In7P6As (space group #160) by PET-OMat-S (machine-learned potential) -> energy of formation -0.2 eV/atom
HfPdSi4 (space group F222), at 20 GPa by r²SCAN+rVV10 -> calculated band gap 0.0 eV
Ti2WNiSi4 (space group #6), biaxially strained by +1.2% in the (001) plane by DFT (PBE) -> density of states within about 0.2 eV of the Fermi level 0.507 states/eV per atom
Na2CdSe2 (space group #72), keeping the Na2ZnSe2 lattice by DFT (PBEsol) -> static permittivity 11